Within HSE06, Li3CuI4 in Amm2 is found to have a calculated minimum vertical band gap of 3.791 eV and a harmonic average of the effective mass of holes over crystal directions of 0.868 m0.